Calculated properties

Pd<sub>2</sub>CuAl<sub>3</sub> (P4/mmm, #123) was studied in HSE06 (remark: without LO-TO splitting), where its highest Γ-point phonon frequency equals 333 1/cm. BaInSnH (P3m1, #156) was studied in PET-OMAD-S (machine-learned potential) (remark: without LO-TO splitting), where its highest Γ-point phonon frequency equals 998 1/cm.